Computed values

HfO2:Sn (Pca2₁, Sn on 6.25% of cation sites), (111) film at -2% biaxial strain, one quasi-random Hf30Sn2O64 cell, uniform polarization reversal with oxygen crossing the cation planes, through Pbcm; DFT-LDA (remark: not checked against measurements); energy barrier to polarisation reversal, ΔE_b 140.7 meV per formula unit; E_reversed − E_initial (dopants fixed in place) -3.1 meV per formula unit; P_s = ΔP/2 along the c axis 66.8 μC/cm2